According to PBEsol ΔSCF on r²SCAN geometries, a Hf atom (bonded to 6 O at 1.99 to 2.26 Å and 1 N at 2.69 Å; 2.7 Å into the monoclinic HfO2(010) from the electrode's outer plane) in a stack of TiN(001)/m-HfO2(010)/TiN(001) stack (remark: atoms' shifts narrowly missed their lab check; one small model of the interface; the stack has a lower, rebuilt form; a final state screened by an electron from the metal, up to 1 eV under the poorly screened one; the oxide's binding energies are probably too high) has a Hf 4f chemical shift with respect to HfF4 vapour (solid's binding energy from the Fermi level, vapour's from the vacuum level) of -8.25 eV.